{"formula": "monoclinic ZrO2", "sg": "P21/c", "case": "As on Zr's site, charge 0, spin 1/2, about C1 symmetry, nucleus: Zr with 7 O at 2.04 to 2.27 Å, 3.68 Å from the atom with the most spin", "xc": "HSE", "remark": "this charge is never the stable one", "⁹¹Zr quadrupole coupling constant C_Q [MHz]": 24.6, "quadrupole asymmetry parameter": 0.54, "spin-up minus spin-down electron count in the atom's Voronoi cell [electrons]": 0.008, "integrated s spin density inside the atomic PAW sphere [electrons]": 0.002, "p contribution to the site's PAW-sphere spin magnetisation [electrons]": 0.001, "integrated d spin density inside the atomic PAW sphere [electrons]": 0.005}